DFT results

corundum-type gallia, phosphorus atom occupying an oxygen lattice site (P_O), growth conditions chosen to minimise the dopant's formation energy, chemical potentials of -0.71 eV (P) and -3.23 eV (O) referenced to the elements | r2SCAN with HSE06 band edges (remark: an unsure finite-size correction; not checked against measurements) | energy of formation for net charge +7 with the electron chemical potential at the VBM: -12.73 eV | energy of formation for net charge +5 with the electron chemical potential at the VBM: -9.17 eV | energy of formation for net charge +4 with the electron chemical potential at the VBM: -6.78 eV | energy of defect formation with the Fermi level at the gap centre: 2.42 eV
ZrO2 [P42/nmc], Ag on Zr's site, in the growth that favours it most, with chemical potentials relative to the elements of 0 eV for Ag and -8.96 eV for Zr | r2SCAN with HSE06 band edges (remark: not checked against measurements) | energy of formation for net charge +1 with the electron chemical potential at the VBM: 2.85 eV | energy of formation for net charge 0 with the electron chemical potential at the VBM: 4.29 eV | energy of formation for net charge -1 with the electron chemical potential at the VBM: 5.85 eV | energy of formation for net charge -2 with the electron chemical potential at the VBM: 7.85 eV | energy of formation for net charge -3 with the electron chemical potential at the VBM: 10.49 eV | energy of defect formation with the Fermi level at the gap centre: 1.93 eV
3C-silicon carbide, titanium at an interstitial site (Ti_i), under the most favourable growth conditions for the dopant, Δμ_Ti = -1.51 eV relative to the elemental phase | r2SCAN with HSE06 band edges (remark: a lower state may be missing; not checked against measurements) | energy of formation for net charge +2 with the electron chemical potential at the VBM: 4.97 eV | energy of formation for net charge +1 with the electron chemical potential at the VBM: 6.72 eV | energy of formation for net charge 0 with the electron chemical potential at the VBM: 8.89 eV | energy of formation for net charge -1 with the electron chemical potential at the VBM: 11.61 eV
HZO (HfZrO4) [No. 2], carbon atom occupying an oxygen lattice site (C_O), at the 2i position of the ordered alloy, a site surrounded by 1 Hf, 2 Zr and 1 O atoms at 2.20 Å on average, under growth where the defect forms most readily, with C and O chemical potentials of 0 and -4.62 eV relative to their elemental values | r2SCAN with HSE06 band edges (remark: not checked against measurements) | energy of formation for net charge +3 with the electron chemical potential at the VBM: -4.22 eV | energy of formation for net charge +2 with the electron chemical potential at the VBM: -1.31 eV | energy of formation for net charge +1 with the electron chemical potential at the VBM: 1.50 eV | energy of formation for net charge 0 with the electron chemical potential at the VBM: 4.47 eV | energy of formation for net charge -1 with the electron chemical potential at the VBM: 7.53 eV | energy of formation for net charge -2 with the electron chemical potential at the VBM: 10.92 eV
molybdenite (molybdenum(IV) sulfide) [No. 194], scandium atom occupying a molybdenum lattice site (Sc_Mo), growth conditions chosen to minimise the dopant's formation energy, chemical potentials of -5.54 eV (Sc) and -2.97 eV (Mo) referenced to the elements | r2SCAN+rVV10 with HSE06 band edges (remark: the defect may not keep this charge in a larger cell; not checked against measurements) | energy of formation for net charge +1 with the electron chemical potential at the VBM: 3.15 eV
tausonite (strontium titanium oxide), hydrogen at an interstitial site (H_i), under the most favourable growth conditions for the dopant, Δμ_H = -0.71 eV relative to the elemental phase | r2SCAN with HSE06 band edges + a hydrogenic model with r2SCAN's band mass (remark: a lower state may be missing; not checked against measurements) | energy of formation for net charge 0 with the electron chemical potential at the VBM: 1.99 eV
h-BN [P63/mmc], interstitial Mg, in the growth that favours it most, with chemical potentials relative to the elements of 0 eV for Mg | r2SCAN+rVV10 with HSE06 band edges (remark: a lower state may be missing; an unsure finite-size correction; not checked against measurements) | energy of formation for net charge +2 with the electron chemical potential at the VBM: -2.79 eV | energy of defect formation with the Fermi level at the gap centre: 2.73 eV